Calculated properties

Formula & System & Functional & Remark & Result \\
\hline
In-Ga-O in the amorphous phase (In:Ga at. ratio 1:5) & Ga atom (with a share of the trapped electrons; neighbours O at 1.87, 1.88 and 1.91 Å; nearest metal Ga at 2.38 Å; 4.16 Å from the defect) at interstitial H (charge -1; as a hydroxyl; nearest metals Ga at 2.6 Å, Ga at 2.6 Å, Ga at 2.8 Å, Ga at 2.8 Å and In at 3.0 Å) & LAK on r2SCAN geometries & such values missed their lab check; a learned potential made the glass; the structure isn't a minimum in HSE06; metals trap two of the electrons, and in HSE06 such forms are almost never as stable as charge +1; includes a lasting rearrangement of the glass; the sign means little, as η is near 1 & quadrupole interaction constant C_Q of the ⁷¹Ga nucleus -18.8 MHz; asymmetry η$_Q$ of the quadrupole coupling tensor 0.83 \\
Si(111):Cl (1 Cl on each outermost Si) & one impact of a neutral 50 eV Ar atom, incident along the surface normal, aim point 0.1 Å from the topmost Si, trajectory 0.10 Å from Cl (2.1 Å above the top) and 0.10 Å from a top Si, T = 0 K, at peak force on the projectile & r2SCAN+rVV10 on r2SCAN geometries & not checked against measurements; one trajectory, not a mean & potential energy relative to the slab at rest and the projectile at infinity 26.69 eV \\
aqueous [Ag(NO3)2(H2O)2]⁻ & roughly seesaw, singlet, ligand bound by 2 O; ligand, in any protonation state: nitrate & B3LYP-D4/C-PCM with no outer waters & - & distance from Ag to the nearest O donor atom of the ligand 2.580 Å; longest Ag–O(ligand) bond length 2.586 Å; silver–water bond length 2.288 Å \\
Hf on W's site in amorphous W4N & mean over sites & RPBE on r2SCAN geometries & not checked against measurements; a learned potential made the glass & E$_{sub}$ with μ_Hf and μ_W set to the bulk elements -0.28 eV \\
the reaction Si2H6* → SiH3SiH2* + H* on Ni/Si-terminated NiSi(111) precovered with 1.3 iPr-amd per nm² & 1.54 nm² cell, iPr-amd: N,N'-diisopropylacetamidinate & RPBE//rev-vdW-DF2 & the layer rearranges into a higher form than its reference, and a lower one may exist; the barrier may be far too high, as the top wasn't joined to the reactant; no saddle, as the path falls straight to the products & energy of the highest point on the proposed reaction path with respect to the isolated adsorbed products 1.42 eV \\
MoF$_6$ on the Si-terminated tetragonal MoSi$_2$(112) surface at an initial I coverage of 4.8 atoms/nm² & simulation cell of 1.24 nm² in the surface plane & rev-vdW-DF2 & the surface itself rearranges; the layer rearranges into a higher form than its reference, and a lower one may exist; a ligand has nearly left the adsorbed molecule & q$_{ads}$ (Bader) -1.60 e; ΔΦ (after minus before adsorption) 0.12 eV; highest-frequency harmonic mode of the adsorbate 683 cm^-1 \\
β-Si$_3$N$_4$(0001) surface with 6.0 NH$_2$ and 6.0 NH groups per nm² & C atom (in a molecule with no bond to the surface; bonded to 3 H and C; one of 12 alike) of intact adsorbed Hf(OtBu)4, surface coverage 0.67 nm⁻² & HSE06 ΔSCF on r2SCAN+rVV10 geometries & its lab check passed, but had no case like this & C 1s core ionization energy (relative to the vacuum level of the surface with no adsorbate, calibrated using one experimental peak) 289.36 eV \\
In-Ga-O in the amorphous phase (In:Ga at. ratio 3:1) & Ga atom (bonded to 5 O at 1.82 to 2.22 Å), sample 7, generated by quenching, no defect introduced & r2SCAN with semicore states & such values missed their lab check; a learned potential made the glass & quadrupole interaction constant C_Q of the ⁷¹Ga nucleus 16.8 MHz \\